Computed values

Compound, Symmetry, Case, Functional, Result
TaFe₃Se₅, C2/m, -, r2SCAN+rVV10, crystal density 7.27 g/cc; energy above the lowest-energy combination of other phases 109 meV per atom; E_coh per atom 4.53 eV atom⁻¹; density of states at the Fermi level 0.59 per eV per atom
HgZn4Se5, P21, (101) surface, r2SCAN+rVV10, surface energy σ 0.45 J/m^2
LiFe(SO4)F, P-1, element: Li, r2SCANh, average binding energy per Li atom 4.11 eV; average voltage for full Li extraction 4.11 V; (V_filled − V_empty)/V_empty for Li insertion 0.9 %; calculated electronic band gap of the fully Li-deintercalated structure 2.52 eV
Hf2Ti5, R-3m, "u: 4.1, double counting: fixed, bands: pbesol, kelvin: 600", "PBEsol+DMFT at 600 K with U = 4.1 eV and a fixed double counting, paramagnetic", "E_g (DMFT, paramagnetic) 0.0 eV; ratio of the DMFT effective mass to the band mass 1.21; DMFT Sommerfeld coefficient per mole of formula units 18.1 mJ/(mol K²); maximum persistent local magnetic moment along one axis in the paramagnetic state (DMFT) 0.29 μ_B; largest instantaneous local magnetic moment along one axis from DMFT 1.71 μ_B"
V₃Sc₅Ca, P2₁/c, -, r2SCAN, net spin moment 0.31 μB per atom
AuPtAgO₂, P3̄m1, -, r2SCAN, formation energy per atom -0.25 eV atom⁻¹
LiSr2FeN2, P42/mmc, -, r2SCAN, net spin moment 0.50 μB per atom
Cu₂BaO₃, Pnma, -, r2SCAN+U, cell volume per atom 13.8 Å3/atom